compound; space group; method; result
cubic SbBr4(511) slab; Fd-3m; r2SCAN+rVV10; specific surface energy 0.10 J/m²
tetragonal CaPt2Be2; I4/mmm; r²SCAN; net magnetic moment μ 0.00 μ_B/atom